CsGaBr4 [No. 62], (100)-oriented surface, film thickness 18.2 Å
functional: r2SCAN
calculated smallest direct gap: 3.984 eV